K2BeSnSb2 (Pm, no. 6); r²SCAN; magnetic moment 0.00 μ_B/atom
Ra2LaSbO6 (Fm-3m, no. 225); r²SCAN; magnetic moment 0.00 μ_B/atom
Mg3Cu2Sn3 (Cmmm, no. 65); r²SCAN; magnetic moment 0.00 μ_B/atom
WGeSi (I4mm, no. 107); r²SCAN; magnetic moment 0.00 μ_B/atom
Li2CuTaO4 (C2/c, no. 15); r²SCAN; magnetic moment 0.00 μ_B/atom
CsHBr2Cl2 (C2/m, no. 12); vdW-DF-cx; magnetic moment 0.00 μ_B/atom
WMoB2 (Amm2); r²SCAN; magnetic moment 0.00 μ_B/atom
La4Si3 (C2/c, no. 15); r²SCAN (remark: the magnetic order is undecided); magnetic moment 0.40 μ_B/atom